{"formula": "gaseous Ni(OOH)Cp", "xc": "ωB97X-D3(BJ)", "dipole moment [D]": 2.47}
{"formula": "amorphous In-Ga-Zn-O (In:Ga:Zn = 1:1:2)", "case": "Ga atom (bonded to 4 O; 3.97 Å from the defect) at an O vacancy (charge +2; the missing O was bonded to 1 Ga and 3 Zn; nearest metals Zn at 2.2 Å, Zn at 2.3 Å, Zn at 2.3 Å, Ga at 2.7 Å and Zn at 3.2 Å)", "xc": "HSE06 on r²SCAN geometries", "remark": "such values missed their lab check; a learned potential made the glass", "quadrupole coupling C_Q of ⁷¹Ga [MHz]": -18.3}
{"formula": "bixbyite In2O3", "sg": "Ia-3", "case": "B on In's site, C2-symmetric In site, charge +3, 1 unpaired electron, B relaxed off the site, no free-carrier scattering, 1e20 defects/cm³", "xc": "r²SCAN + T-matrix and Boltzmann transport", "remark": "this method missed its lab check on dopants that give free carriers; the defect's scattering is probably a little low; leaves out scattering by the defect's spin or reorientation", "mean phonon-defect scattering rate (0.5 THz) [ns⁻¹]": 0.16, "mean phonon-defect scattering rate (1 THz) [ns⁻¹]": 2.7, "mean phonon-defect scattering rate (1.5 THz) [ns⁻¹]": 16, "mean phonon-defect scattering rate (2 THz) [ns⁻¹]": 55, "mean phonon-defect scattering rate (3 THz) [ns⁻¹]": 140, "mean phonon-defect scattering rate (4 THz) [ns⁻¹]": 130}
{"formula": "(101)-oriented alpha-cristobalite SiO2 with a silanol number of 4.9 OH/nm2 (all single silanols)", "case": "reaction O-As(NMe2)2* + H2O → O-As(NMe2)(OH)* + HNMe2 (co-reactant's ligand exchange; following O-H* + As(NMe2)3 → O-As(NMe2)2* + HNMe2; the grafted As is bonded to one O of the surface), 1.63 nm² surface cell", "xc": "transition-state theory on HSE06-D3(BJ)//r²SCAN+rVV10 with a ωB97M-V cluster correction", "remark": "r2SCAN+rVV10 missed its lab check on barriers", "log10 of the rate constant of crossing the barrier in s⁻¹ (from the adsorbed state, 300 °C)": 2.0, "log10 of the rate constant of crossing the barrier in s⁻¹ (from the adsorbed state, 400 °C)": 3.5}